First-principles data

Formula  Case  Functional  Remark  Result
gaseous Ti(NEtMe)3  name: tris(ethylmethylamido)titanium  G0W0@ωB97X-D3(BJ)//ωB97X-D3(BJ)  not checked against measurements  ionisation energy of occupied level 19, counted from the highest, degenerate levels grouped 19.0 eV; ionisation energy of occupied level 20, counted from the highest, degenerate levels grouped 21.2 eV; ionisation energy of occupied level 21, counted from the highest, degenerate levels grouped 23.7 eV; ionisation energy of occupied level 22, counted from the highest, degenerate levels grouped 26.8 eV
gaseous Ni(CO)3(PMe3)  name: tricarbonyl(trimethylphosphine)nickel  G0W0@ωB97X-D3(BJ)//ωB97X-D3(BJ)  not checked against measurements  ionisation energy of occupied level 19, counted from the highest, degenerate levels grouped 24.7 eV; ionisation energy of occupied level 20, counted from the highest, degenerate levels grouped 34.3 eV
gaseous Sn(iPr)(NMe2)2  name: bis(dimethylamido)(isopropyl)tin  G0W0@ωB97X-D3(BJ)//ωB97X-D3(BJ)  not checked against measurements  ionisation energy of occupied level 19, counted from the highest, degenerate levels grouped 15.3 eV; ionisation energy of occupied level 20, counted from the highest, degenerate levels grouped 15.6 eV; ionisation energy of occupied level 21, counted from the highest, degenerate levels grouped 16.5 eV; ionisation energy of occupied level 22, counted from the highest, degenerate levels grouped 18.8 eV; ionisation energy of occupied level 23, counted from the highest, degenerate levels grouped 19.0 eV; ionisation energy of occupied level 24, counted from the highest, degenerate levels grouped 19.6 eV
gaseous Cr(CO)4(NMe3)  name: tetracarbonyl(trimethylamine)chromium  G0W0@ωB97X-D3(BJ)//ωB97X-D3(BJ)  not checked against measurements  ionisation energy of occupied level 19, counted from the highest, degenerate levels grouped 18.7 eV; ionisation energy of occupied level 20, counted from the highest, degenerate levels grouped 21.0 eV; ionisation energy of occupied level 21, counted from the highest, degenerate levels grouped 24.1 eV; ionisation energy of occupied level 22, counted from the highest, degenerate levels grouped 29.9 eV; ionisation energy of occupied level 23, counted from the highest, degenerate levels grouped 33.6 eV
gaseous Cu(dmae)2  name: bis(2-dimethylaminoethoxo)copper  G0W0@ωB97X-D3(BJ)//ωB97X-D3(BJ)  not checked against measurements  ionisation energy of occupied level 19, counted from the highest, degenerate levels grouped 12.4 eV; ionisation energy of occupied level 20, counted from the highest, degenerate levels grouped 12.5 eV; ionisation energy of occupied level 21, counted from the highest, degenerate levels grouped 12.7 eV; ionisation energy of occupied level 22, counted from the highest, degenerate levels grouped 12.7 eV; ionisation energy of occupied level 23, counted from the highest, degenerate levels grouped 12.9 eV; ionisation energy of occupied level 24, counted from the highest, degenerate levels grouped 13.1 eV
gaseous Ga(OAc)2  name: bis(acetato)gallium  G0W0@ωB97X-D3(BJ)//ωB97X-D3(BJ)  not checked against measurements  ionisation energy of occupied level 19, counted from the highest, degenerate levels grouped 26.5 eV; ionisation energy of occupied level 20, counted from the highest, degenerate levels grouped 30.5 eV; ionisation energy of occupied level 21, counted from the highest, degenerate levels grouped 33.6 eV
gaseous Ti(NHMe)(OMe)3  name: trimethoxo(methylamido)titanium  G0W0@ωB97X-D3(BJ)//ωB97X-D3(BJ)  not checked against measurements  ionisation energy of occupied level 19, counted from the highest, degenerate levels grouped 29.9 eV
gaseous Y(EtCp)3  name: tris(ethylcyclopentadienyl)yttrium  G0W0@ωB97X-D3(BJ)//ωB97X-D3(BJ)  not checked against measurements  ionisation energy of occupied level 19, counted from the highest, degenerate levels grouped 26.3 eV; ionisation energy of occupied level 20, counted from the highest, degenerate levels grouped 31.2 eV